YCu [Pm-3m], (110) surface, 7.4 Å film by PBE => surface energy per unit area 1.09 J m⁻²
wurtzite ZnS [P63mc], (11-20) surface, 5.8 Å film by WC (remark: doubtful: it includes the strain energy of another functional's geometry) => surface energy per unit area 0.58 J m⁻²
KLaTi2O6 [I-42m], (100) surface, 11.1 Å film by PBE => surface energy per unit area 0.74 J m⁻²
R-niobium pentoxide(100), 19.4 Å film by LAK (remark: doubtful: it includes the strain energy of another functional's geometry) => surface energy per unit area 0.77 J m⁻²
Al3PAs2 [Imm2], (010) surface, 18.0 Å film by MACE-MPA-0 (machine-learned potential) => surface energy per unit area 0.63 J m⁻²
Mn3Al(110) [Fm-3m], 4.0 Å film by LDA (remark: not the ground state; doubtful: it includes the strain energy of another functional's geometry) => surface energy per unit area 2.65 J m⁻²
D022 NbPd3 [I4/mmm], (100) surface, 3.9 Å film by r2SCAN (remark: doubtful: it includes the strain energy of another functional's geometry) => surface energy per unit area 2.15 J m⁻²
In5PAs2Sb2(11-20) [R3m], 4.5 Å film by LDA (remark: doubtful: it includes the strain energy of another functional's geometry) => surface energy per unit area 0.46 J m⁻²
Al3NPAs [P3m1], (11-20) surface, 7.3 Å film by PBE (remark: doubtful: it includes the strain energy of another functional's geometry) => surface energy per unit area 0.32 J m⁻²
ScNbGa2(110) [P4/mmm], 10.2 Å film by PW91 (remark: doubtful: it includes the strain energy of another functional's geometry) => surface energy per unit area 1.12 J m⁻²
silicon carbide(11-20) [R3m], 7.7 Å film by r2SCAN => surface energy per unit area 2.99 J m⁻² [experimental value: SiC (hexagonal, P63mc): mean surface energy 3 J/m²]
zirconium titanate(100) [Pmn21], 5.8 Å film by SevenNet-l3i5 (machine-learned potential) => surface energy per unit area 0.29 J m⁻²
Ge2BiSbTe5(010) [Cm], 6.1 Å film by PBE (remark: doubtful: it includes the strain energy of another functional's geometry) => surface energy per unit area 0.09 J m⁻²
PrCuAl3(100) [I4mm], 4.2 Å film by PET-OMat-S (machine-learned potential) => surface energy per unit area 1.25 J m⁻²
Ni2GeSi(010) [P21/m], 3.4 Å film by SevenNet-0 (machine-learned potential) => surface energy per unit area 1.23 J m⁻²
Rh2Al9(001) [P21/c], 13.0 Å film by LDA (remark: doubtful: it includes the strain energy of another functional's geometry) => surface energy per unit area 1.92 J m⁻²
VNiSi(110) [F-43m], 5.7 Å film by AM05 (remark: doubtful: it includes the strain energy of another functional's geometry) => surface energy per unit area 2.35 J m⁻²
AuAg3(11-20) [R-3m], 4.3 Å film by PET-OMat-S (machine-learned potential) => surface energy per unit area 0.88 J m⁻²
beta-silicon nitride(0001) [P63/m], 4.4 Å film by LDA (remark: doubtful: it includes the strain energy of another functional's geometry) => surface energy per unit area 3.26 J m⁻² [experimental value: Si3N4 (phase not stated): mean surface energy 1.8 J/m² (clean powder)]
HfMoN2(11-20) [P-6m2], 7.4 Å film by PET-OMat-S (machine-learned potential) => surface energy per unit area 1.05 J m⁻²
rosiaite-type lead metaantimonate(11-20), 10.8 Å film by WC (remark: doubtful: it includes the strain energy of another functional's geometry) => surface energy per unit area 1.17 J m⁻²
NbRuAl2(100) [I-4m2], 3.9 Å film by PET-OMAD-S (machine-learned potential) => surface energy per unit area 1.73 J m⁻²
α-quartz SiO2 [P3221], (0001) surface, 5.4 Å film by PW91 (remark: doubtful: it includes the strain energy of another functional's geometry) => surface energy per unit area 2.22 J m⁻² [experimental value: SiO2 (quartz, P3121): mean surface energy 0.78 J/m² (powder)]
HfCoSi(110) [F-43m], 6.1 Å film by PET-OMat-S (machine-learned potential) => surface energy per unit area 1.68 J m⁻²